First-principles data

formula	symmetry	theory	formation energy per atom [eV atom⁻¹]
Ca3Mg2Ni13	R-3m	r²SCAN+rVV10	-0.10
calcium lead ruthenium oxide (CaPb2RuO6)	P2_1/c	r2SCAN	-1.60
barium palladium arsenide (BaPdAs)	P-6m2	r2SCAN	-1.07
rubidium hafnium oxide (Rb4Hf5O12)	P-3m1	r2SCAN	-3.19